DFT results

formula	system	functional	remark	total spin magnetisation in charge state 0 [μ_B]	nearest-neighbor distance of the B atom, to C, charge state 0 [Å]	q_IAO(B), charge state 0 [e]	largest local magnetic moment by Hirshfeld analysis, on C, charge state 0 [μ_B]
B on Si's site near the interface of SiO2 on the polar faces of 4H-SiC	1.5 Å into the 4H-SiC from interface 2, the C face, (000-1), of 4H-SiC against SiO2, at a site bonded to 4 C	hybrid DFT (HSE06)	one site in one model	1	1.634	0.18	0.46